Simulation summary

At the optB88-vdW level, Hf2Mo2Se5Te3 [P3m1] (remark: doubtful: it includes the strain energy of another functional's geometry) shows a heat of formation of -0.64 eV per atom.
At the MACE-MPA-0+D3(BJ) (machine-learned potential) level, orthorhombic GaMgO4Sc [Imma] shows a G_VRH of 72.34 GPa and a Hill-averaged Young's modulus of 189.2 GPa.
At the PET-OMAD-S (machine-learned potential) level, Mg2CdZnS4 [Pm] (+2.25% biaxial strain in the (010) plane) shows an atomic volume of 22.8 Å³ per atom.
According to r²SCAN, beta-NaS (+3% biaxial strain in the (0001) plane) has an elastic strain energy of 8.743 meV per atom and a mean in-plane stress σ∥ (positive = tensile) of 2.123 GPa.
According to GW (G0W0@PBE), cristobalite-type BO4P [I-4] has a theoretical Eg^dir of 10.56 eV.
At the r²SCAN level, monoclinic NaS2V [C2/m] (+3% biaxial strain in the (001) plane) shows a net magnetization of 0.00 Bohr magnetons per atom.
According to rev-vdW-DF2, ZrSnS4 [P3m1] has a theoretical electronic band gap of 0.90 eV.
Measurements on GeO2 (P42/mnm) find a band gap of 4.68 eV (rutile). At the LDA level, rutile GeO2 shows a theoretical electronic band gap of 1.49 eV.